crystal & space group & case & functional & remark & result \\
\hline
cubic RhLiK2H6 & #225 & - & HSE06 & - & Poisson's ratio ν_H in the Hill approximation 0.276; polycrystalline P-wave velocity 4.557 km s⁻¹; transverse sound velocity v_t of the polycrystalline aggregate 2.534 km s⁻¹; elastic-constant Debye temperature T_D 367.1 K \\
Ga3InSe4 & - & neutral indium-site vacancy (V_In) in a sheet, 32-atom cell, from the pure elements & r²SCAN & - & formation energy 2.79 eV \\
trigonal Pt2Ge & #157 & gold at the platinum position (Au_Pt) (11-fold site), 1 in 18 & OFR2 & - & mean density of states in a window of roughly ±0.4 eV centred on E_F 0.178 states/eV per atom \\
orthorhombic AlGaSb2(100) & #31 & 13.0 Å film & rev-vdW-DF2 & doubtful: it includes the strain energy of another functional's geometry & γ_surf 0.58 J/m² \\
rhombohedral Ga2Ir2Ta2Zr(10-11) & #166 & 3.7 Å film & PBEsol & - & mean density of states in a window of roughly ±0.2 eV centred on E_F 1.106 states/eV per atom \\
rhombohedral AlMo2C & #160 & tantalum at the molybdenum position (Ta_Mo) (site 2 of 2), 1 in 14 & MACE-MPA-0 (machine-learned potential) & - & substitution energy -0.92 eV \\
tetragonal NiIrBaAs2(100) & #119 & 10.0 Å film & r²SCAN-L & - & work function 3.43 eV \\
ScCo2NiC & P4/mmm & - & optB88-vdW & - & mean density of states in a window of roughly ±0.4 eV centred on E_F 0.677 states/eV per atom \\
BaPd2P4 & I4/mmm & - & HISS+SOC & - & mean density of states in a window of roughly ±0.4 eV centred on E_F 0.138 states/eV per atom \\
lime (CaO) & - & bismuth at the calcium position (Bi_Ca), 1 in 16 & rVV10 & - & net magnetic moment of the simulation cell (spin only) 0.998 Bohr magnetons; largest local magnetic moment (spin contribution) 0.259 Bohr magnetons \\
rhombohedral HgCd4Se2Te3(010) & #160 & 9.0 Å film & SG4 & - & electron affinity (EA) 4.02 eV \\
orthorhombic WVGeSi3(010) & #38 & 6.8 Å film & PBEsol & - & mean density of states in a window of roughly ±0.2 eV centred on E_F 0.792 states/eV per atom; spin polarization P close to the Fermi level 1.31 %; largest local magnetic moment (spin contribution) 0.746 Bohr magnetons \\
WPt3 & P63/mmc & (10-10) surface, 9.5 Å film & SCAN+rVV10 & - & work function 5.58 eV \\
hexagonal Al2MgB6(10-10) & #191 & 18.2 Å film & r²SCAN+D4 & - & work function 5.11 eV \\
triclinic Cd4As3P5 & #1 & - & HSE06 & - & volume per atom 25.0 A^3/atom \\
RbScSe2O6 & P63mc & F substituting for O (4-fold site), 1 in 24 & r²SCAN & - & net magnetic moment of the simulation cell (spin only) 1 Bohr magnetons; largest local magnetic moment (spin contribution) 0.198 Bohr magnetons \\
Rb2NiBr4Cl2 & I4/mmm & (101) surface, 11.6 Å film & r²SCAN & - & IP 6.14 eV \\
tetragonal BaH5O3Cl & #129 & lutetium at the barium position (Lu_Ba), 1 in 4 & rVV10 & - & substitution energy 3.23 eV \\
trigonal Zn2CdSe3(11-20) & #156 & 4.1 Å film & PBEsol & - & IP 5.79 eV \\
rhombohedral CoCl3 & #148 & - & LDA & doubtful & hole effective mass (harmonic mean over directions) 3.136 m_e \\
tetragonal SnAg3La4(100) & #139 & 13.5 Å film & PBEsol & - & mean density of states in a window of roughly ±0.2 eV centred on E_F 1.131 states/eV per atom \\
monoclinic PtSnTiS6 & #8 & - & HISS & - & calculated widest gap in the density of states around E_F 2.103 eV; calculated gap between the highest occupied and lowest unoccupied levels 2.103 eV \\
BaAl2Si2 & I4/mmm & (101) surface, 8.0 Å film & SOGGA & - & γ_surf 0.86 J/m² \\
tetragonal CuPN2 & #122 & - & HSE06 & - & calculated widest gap in the density of states around E_F 3.293 eV; calculated gap between the highest occupied and lowest unoccupied levels 3.293 eV \\
Zr4N5 & C2/m & (001) surface, 13.6 Å film & r²SCAN+rVV10 & - & work function 3.41 eV \\
AgSeO3 & P21/m & sheet, 1 layer & HSE06+D3(BJ) & - & mean density of states in a window of roughly ±0.2 eV centred on E_F 0.290 states/eV per atom \\
tetragonal GaZn4Ca5(110) & #123 & 10.2 Å film & r²SCAN & - & γ_surf 0.73 J/m² \\
trigonal U2PN2(10-11) & #164 & 5.8 Å film & PBEsol+SOC & - & net magnetic moment μ 0.44 Bohr magnetons per atom \\
trigonal NbTiHfN3 & #156 & - & SevenNet-0 (machine-learned potential) & - & compression modulus 281 GPa \\
tetragonal SnSc2O2 & #139 & - & LDA & - & frequency of the lowest Γ-point optical mode (negative values denote imaginary frequencies) 66.53 1/cm \\
RuBiSb & P21/c & (010) surface, 10.2 Å film & HSE06 & - & calculated electronic band gap 0.00 eV \\
HfNi6Ge6 & P6/mmm & (10-11) surface, 11.4 Å film & HSE06 & doubtful: it includes the strain energy of another functional's geometry & γ_surf 1.39 J/m² \\